First-principles data

| Formula | Space group | System | Theory | Remark | Result |
|---|---|---|---|---|---|
| In5As2Sb3 | R3m | +1.5% biaxial strain in the (11-20) plane | PET-OMAD-S (machine-learned potential) | - | lowest optical phonon at the zone centre (negative if imaginary) 26.37 cm⁻¹ |
| Ge₆HfTaTi | P2 | at 4.5 GPa | r2SCAN | - | longest distance from Ta to its first shell of neighbours 2.859 Å; change in volume -3.004 % |
| AlPdYZn₂ | Imm2 | - | HSE06 | - | theoretical band gap 0.00 eV |
| BiF₅OTl₂ | I4mm | - | r2SCAN | without LO-TO splitting | highest zone-center phonon 670 cm⁻¹ |
| Ag₂HfZn₃ | P4/mmm | - | PET-MAD-S 1.6 (machine-learned potential) | doubtful: it relaxed to a cell whose proportions differ from the given one's by over 8% | bulk modulus 98 GPa |
| CuIn4Sb4S | R3m | - | PBEsol | - | formation energy 0.00 eV per atom |
| GeMg₃O | Pm3̄m | - | rev-vdW-DF2 | - | lowest optical phonon at the zone centre (negative if imaginary) 154.6 cm⁻¹ |
| Al₂In₃P₅ | I4̄m2 | -1% biaxial strain in the (001) plane | r2SCAN | - | energy relative to the unstrained cell 1.643 meV/atom; mean in-plane stress, positive in tension -1.130 GPa |